Simulation summary

Q: What does DFT (r2SCAN) give for an O atom (bonded to 2 In and 1 Ga; 3.00 Å from the defect) at an O vacancy (charge 0; the missing O was bonded to 3 In and 1 Zn; nearest metals In at 1.7 Å, Zn at 1.7 Å, In at 2.3 Å, In at 2.6 Å and Ga at 3.6 Å) in a-InGaZnO4 (remark: not checked against measurements; a learned potential made the glass; with the core hole its sign may differ)?
A: The initial-state chemical shift of the O 1s binding energy from its mean in the defect-free film is -0.36 eV and the initial-state O 1s core-level binding energy shift relative to the same atom in the defect-free structure is 0.03 eV.